Formula	Space group	Functional	Remark	Bulk over shear modulus	Longitudinal sound speed [km/s]	Transverse sound speed [km/s]	Mean sound speed [km/s]	Debye temperature [K]	Minimum lattice thermal conductivity [W/(m K)]
Ba6AgIn	I4/mmm	r2SCAN	metallic, and in good metals electrons carry most of the heat	1.56	2.41	1.42	1.57	125	0.21
C14H24CuN2O10S4	P-1	r²SCAN+rVV10	-	3.00	3.70	1.78	2.00	280	0.89